formula & theory & remark & result \\
\hline
RuGe(100) [P213] on ScN(100) [Fm-3m] & r2SCAN+rVV10 with HSE06 band edges & - & VBM of RuGe relative to ScN 0.63 eV; CBM of RuGe relative to ScN 0.25 eV \\
Pt(001) deposited on delafossite-type PtCoO2(11−20) & r2SCAN+rVV10 & - & work of separation 2.59 J m⁻²; work of adhesion Wad (at most 2γ_metal) 2.59 J m⁻²; wetting angle θ 88 °; interface spacing 2.03 Å \\
WC(10-10) [P-6m2] deposited on MgCN2(01-12) [R-3m] & r2SCAN+rVV10 & this method failed a lab check: work of separation & work of separation 0.74 J m⁻² \\
ScGe(010) [Cmcm]/BaTiO3(11-20) [R3m] Schottky contact & r2SCAN+rVV10 with HSE06 band edges & this method failed a lab check: a barrier's change between two metals on one substrate & ΦBn 0.24 eV; ΦBp 3.43 eV \\